SiI₄ adsorbed on silicon (100)-(2×1) terminated with one Cl per dimer atom, non-dissociative adsorption, θ = 0.85 nm⁻² by r2SCAN+rVV10 -> shortest nonbonded I···Cl distance between adsorbate I and surface Cl 3.79 Å, largest Δr(I–Si) upon adsorption 0.008 Å